Computed values

CuAgSiSe3 (P1) / PET-OMat-S (machine-learned potential) / energy of mixing from Cu2SiSe3 and Ag2SiSe3 in the Cm structure: 2.582 meV/atom